Calculated properties

PBEsol predicts that trigonal TiGe₃O₈ (P3m1) (remark: doubtful) has a mean distance to the nearest neighbour of 1.731 Å, a lattice constant a of 5.678 Å, a lattice constant c of 9.334 Å and a mean distance from Ge to its 4 nearest neighbours of 1.728 Å.

PBE+D3(BJ) predicts that a nanosheet of monoclinic arsenic telluride (C2/m) (2 layers thick) has a mean distance to the nearest neighbour of 2.738 Å, a height between the outermost atoms of 13.24 Å and a mean spacing of the layers of 7.040 Å.

PBE predicts that the (100) surface of Ni3Cu (I4/mmm) (3.5 Å film) has a mean distance to the nearest neighbour of 2.405 Å, a distance between the film's outermost nuclei of 2.172 Å and a shortest distance between two atoms of 2.383 Å.

PBE+D3(BJ) predicts that a nanosheet of trigonal ordered In₀.₅Ga₀.₅O (P3m1) (4 layers thick) has a mean distance to the nearest neighbour of 1.983 Å, a height between the outermost atoms of 25.61 Å and a mean spacing of the layers of 7.253 Å.

PBEsol predicts that the (100) orthorhombic Ta₂VC₃ surface (Immm) (9.2 Å slab) has a mean distance to the nearest neighbour of 2.089 Å, a distance between the film's outermost nuclei of 7.771 Å and a shortest distance between two atoms of 1.941 Å.

PBEsol predicts that the (100) monoclinic ordered Zr₀.₅Ti₀.₅Ge₀.₅Si₁.₅ surface (C2) (6.5 Å slab) has a mean distance to the nearest neighbour of 2.551 Å, a distance between the film's outermost nuclei of 4.603 Å and a shortest distance between two atoms of 2.483 Å.

PBEsol gives the (100) α-cristobalite germanium dioxide surface (5.0 Å slab) a mean distance to the nearest neighbour of 1.762 Å, a distance between the film's outermost nuclei of 2.227 Å and a shortest distance between two atoms of 1.748 Å.

PBEsol gives the (010) orthorhombic HfZrTiN₃ surface (Imm2) (6.7 Å slab) a mean distance to the nearest neighbour of 2.141 Å, a distance between the film's outermost nuclei of 4.603 Å and a shortest distance between two atoms of 2.021 Å.

PBEsol predicts that the (110) surface of TiTaRu2 (P4/mmm) (8.7 Å film) has a mean distance to the nearest neighbour of 2.607 Å, a distance between the film's outermost nuclei of 6.703 Å and a shortest distance between two atoms of 2.534 Å.

PBEsol predicts that the (110) L21 Ni₂MnSn surface (4.2 Å slab) has a mean distance to the nearest neighbour of 2.474 Å, a distance between the film's outermost nuclei of 2.613 Å and a shortest distance between two atoms of 2.431 Å.

LDA gives the (11-20) surface of ferroelectric LiNbO3 (R3c) (5.1 Å film) a mean distance to the nearest neighbour of 1.855 Å, a distance between the film's outermost nuclei of 4.477 Å and a shortest distance between two atoms of 1.780 Å.

PBE predicts that a (001)-oriented slab of cobalt (t ≈ 12 Å, outermost Co atoms replaced with Cu) has a mean distance to the nearest neighbour of 2.483 Å, a height between the outermost atoms of 10.69 Å and a distance from a replaced site to the nearest atom of the rest of the film of 2.538 Å.

PBEsol gives the (100) tetragonal CeRh₂P₂ surface (P4/nmm) (6.2 Å slab) a mean distance to the nearest neighbour of 2.443 Å, a distance between the film's outermost nuclei of 4.604 Å and a shortest distance between two atoms of 2.246 Å.

PBE gives the (100) orthorhombic FeMoAs₂ surface (Pmn2₁) (8.4 Å slab) a mean distance to the nearest neighbour of 2.410 Å, a distance between the film's outermost nuclei of 6.942 Å and a shortest distance between two atoms of 2.317 Å.

PBE predicts that the (001) surface of WMoC (P21/c) (6.1 Å film) has a mean distance to the nearest neighbour of 2.080 Å, a distance between the film's outermost nuclei of 4.673 Å and a shortest distance between two atoms of 2.047 Å.

PBE gives the (110) cubic LiPd₂Sb surface (Fm3̄m) (9.0 Å slab) a mean distance to the nearest neighbour of 2.675 Å, a distance between the film's outermost nuclei of 7.050 Å and a shortest distance between two atoms of 2.604 Å.

PBEsol predicts that the (100) monoclinic tungsten diarsenide surface (C2/m) (11.9 Å slab) has a mean distance to the nearest neighbour of 2.552 Å, a distance between the film's outermost nuclei of 10.29 Å and a shortest distance between two atoms of 2.491 Å.

PBE gives the (112̄0) trigonal LaTiTaO₆ surface (P312) (10.5 Å slab) a mean distance to the nearest neighbour of 1.967 Å, a distance between the film's outermost nuclei of 9.649 Å and a shortest distance between two atoms of 1.756 Å.

PBE+D3(BJ) predicts that a sheet of ZrSeTe (P-3m1) (3 layers) has a mean distance to the nearest neighbour of 2.747 Å, a height between the outermost atoms of 16.11 Å and a mean spacing of the layers of 6.340 Å.

PBEsol predicts that the (100) orthorhombic Mg₃RuC₄ surface (Immm) (3.4 Å slab) has a mean distance to the nearest neighbour of 1.764 Å, a distance between the film's outermost nuclei of 3.394 Å and a shortest distance between two atoms of 1.315 Å.

PBEsol gives the (11-20) surface of InAl4P2As3 (R3m) (8.0 Å film) a mean distance to the nearest neighbour of 2.405 Å, a distance between the film's outermost nuclei of 7.166 Å and a shortest distance between two atoms of 2.327 Å.

PBEsol predicts that the (010) surface of Sc2TiSiO7 (Cm) (13.0 Å film) has a mean distance to the nearest neighbour of 1.773 Å, a distance between the film's outermost nuclei of 11.98 Å and a shortest distance between two atoms of 1.624 Å.

PBEsol predicts that the (100) MoSi2-type Cr₂Al surface (7.3 Å slab) (remark: doubtful) has a mean distance to the nearest neighbour of 2.351 Å, a distance between the film's outermost nuclei of 6.175 Å and a shortest distance between two atoms of 2.180 Å.

PBE+D3(BJ) gives a sheet of HfZrSe3Te (P21/m) (2 layers) a mean distance to the nearest neighbour of 2.700 Å, a height between the outermost atoms of 9.940 Å and a mean spacing of the layers of 6.269 Å.